Calculated properties

* cobalt metal [P6<sub>3</sub>/mmc, hexagonal], cleavage fracture on a (0001) plane decorated with Mg_Co substitutional defects, 4.78 Mg per nm² or 1 per 4 primitive cells of the plane, neutral cell, cut between atomic planes 1.98 Å apart: DFT-PBEsol rigid separation energy (at a rigid opening of 0.25 Å) 0.367 J/m², rigid separation energy (at a rigid opening of 0.45 Å) 0.947 J/m², rigid separation energy (at a rigid opening of 0.55 Å) 1.267 J/m², rigid separation energy (at a rigid opening of 0.65 Å) 1.587 J/m², rigid separation energy (at a rigid opening of 0.9 Å) 2.332 J/m², rigid separation energy (at a rigid opening of 1.4 Å) 3.434 J/m²